Simulation summary

Calculations on perovskite CaTiO3 with 1 Sc for Ti and 1 Ta for Ti in 8 formula units (lowest arrangement found, stress-free, space group P1, pseudocubic axes a ≤ b ≤ c) with DFT (PBEsol) (remark: not checked against measurements; functionals disagree on how polar it is; the cell is polar, so this may be a frozen ferroelectric's response; includes local shifts around the defects) yield an ionic polarisation using formal charges of 8.6 μC/cm2. Calculations on Ba-doped tetragonal (P42/nmc) Hf0.5Zr0.5O2 with Ba on 3.12% of cation sites and compensating vacancies on 1.56% of O sites (-1% biaxial strain relative to the polar phase's (111) plane, lowest-energy orientation for this phase, one Zr16Hf15BaO63 SQS cell) with r²SCAN+rVV10 (remark: the tetragonal cell is distorted, and is tetragonal only on average) yield a mean q_B(Hf) of 2.73 e and a mean q_B(Zr) of 2.69 e.